Computed values

Formula  Case  Theory  Remark  ¹⁷O quadrupolar coupling constant C_Q [MHz]
InGaZnO4 (amorphous, low density, 5.53 g/cm³)  O atom (bonded to 2 In, 1 Ga and 1 Zn; 3.94 Å from the defect) at an O vacancy holding one H (charge -1; as H on metal; the missing O was bonded to 2 In and 1 Zn; nearest metals In at 2.0 Å, In at 2.1 Å, Zn at 2.7 Å, Zn at 3.5 Å and In at 3.6 Å)  LAK on r2SCAN geometries  such values missed their lab check; a learned potential made the glass; it may ionize in a larger cell; metals trap two of the electrons, and in HSE06 such forms are almost never as stable as charge +1; the sign means little, as η is near 1  2.68